Simulation summary

a regular Ge-Ge bond with added H near the interface of nitrided GeO2 on Ge(001), 1.1 Å into the Ge from interface 2 by TASK (remark: one site in one model; a metastable level in HSE06; the passivant doesn't stay bonded at the defect; the defect moves or rebonds away from this site; its depth differs with its charge; the same calculation in HSE06 missed its lab check) => E(0/-1) − EV, with EV of Ge 0.21 eV